First-principles data

[DFT-r2SCAN] TiIrO4 [#14]: atomic volume = 10 A^3/atom